First-principles data

PBEsol on rescaled r2SCAN geometries gives a free-standing 0.81 nm diameter [0001] nanowire of Pt2Al3 (P-3m1) (17 atoms per repeat, as Al10Pt7, 300 K, current along the wire) (remark: not checked against measurements) a ballistic conductance at E − E<sub>F</sub> = -0.2 eV of 4.07 G₀, a ballistic conductance at E − E<sub>F</sub> = -0.1 eV of 2.88 G₀, a ballistic conductance at E − E<sub>F</sub> = +0.1 eV of 6.42 G₀ and a ballistic conductance at E − E<sub>F</sub> = +0.2 eV of 6.15 G₀. RPBE gives Hf diffusion along the (11-22)[1-100] symmetric tilt grain boundary in hcp Ru (remark: the same calculation in r2SCAN missed its lab check) a segregation energy referenced to the solute's lowest-energy site in bulk Ru (negative values favor segregation) of -0.52 eV.